Simulation summary

compound	space group	system	functional	elastic shear modulus [GPa]	E [GPa]
Be5Al3B4	P-43m	-	GGA-PBE	132	303
Ti(SeO3)2	P-3, trigonal	-	r²SCAN+rVV10	27	62
Ti2CoNi	Fm-3m, cubic	no spin	r²SCAN	37	104
Ti5SnS4	P-6m2	-	GGA-PBE	81	201